DFT results

crystal & symmetry & functional & remark & transverse elastic wave velocity in the polycrystal [km/s] & Debye characteristic temperature from elastic data [K] \\
\hline
Rh2Bi2SeS & P2_1, monoclinic & PBEsol & - & 2.467 & 302.4 \\
CdHg3SSeTe2 & Amm2, orthorhombic & PET-OMAD-S (machine-learned potential) & - & 1.208 & 130.0 \\
MnInAl & P4_2/mmc, tetragonal & PBEsol & not the ground state & 3.108 & 391.7 \\
La2Sc3P4As & Imm2, orthorhombic & SevenNet-l3i5 (machine-learned potential) & - & 2.690 & 317.4 \\